DFT results

crystal & symmetry & system & functional & remark & result \\
\hline
orthorhombic Mo$_{2}$Ag$_{3}$Co$_{3}$ & Amm2 & -3% [010] uniaxial strain & PET-OMat-S (machine-learned potential) & - & energy relative to the unstrained structure 6.016 meV per atom; uniaxial tensile stress (negative in compression) -4.680 GPa \\
Ba4Rh2Au2CN & I4/mmm & - & r2SCAN & - & average DOS within approximately ±0.2 eV of the Fermi level 0.315 states/eV per atom; modulus of rigidity (Hill average) 26.80 GPa; E$_{Hill}$ 70.20 GPa; elastic stiffness c11 82.66 GPa; elastic stiffness c12 44.37 GPa; elastic stiffness c13 25.45 GPa \\
V2SiGe & Pmc21 & - & PBEsol & - & E$_{form}$ -0.29 eV/atom \\
tetragonal ZrCo$_{2}$SiGe & I4mm & - & TM & doubtful: it includes the strain energy of another functional's geometry & E$_{form}$ -0.75 eV/atom \\